formula; symmetry; theory; remark; result
silver gallium tin oxide (AgGaSnO4); #82; HSE06; without LO-TO splitting; highest-frequency Γ mode without LO–TO splitting 788 1/cm
MgHF; I212121; PBEsol; -; maximum zone-centre vibrational frequency of the computational cell 1796 1/cm